AlH(CH₃)₂ on NiAl(110) (Al/Ni termination) precovered by N,N′-dimethylacetamidinate at 3.0 per nm², 1.64 nm² cell, Me-amd: N,N'-dimethylacetamidinate by rev-vdW-DF2 -> nearest-neighbour Al_ads–Ni_surf distance 2.60 Å, shortest Al_ads–Al_surf distance 2.73 Å, nearest-neighbour H_ads–Ni_surf distance 1.54 Å, longest Al-C bond length in the adsorbate 2.03 Å, intramolecular Al–H bond length of the adsorbed species 1.83 Å